r2SCAN+rVV10 predicts that a proton bound to O at the head-to-tail 90° domain wall on (011) in polar orthorhombic (Pca21) HfO2 (a twin that exchanges b and c, by the operation (a,c,b), charge +1, defect at (0.25, 0.75, 0.75) of the non-polar parent's cell, 3-fold O site, one defect per 74 Å² of wall) has a minimum bond length at H in the minimum-energy configuration at the domain wall of 1.00 Å, a QB(H), lowest-energy site at the wall of 0.60 e, a shortest bond distance around H in the more stable domain of 0.97 Å and a QB(H), lower-energy domain of 0.57 e.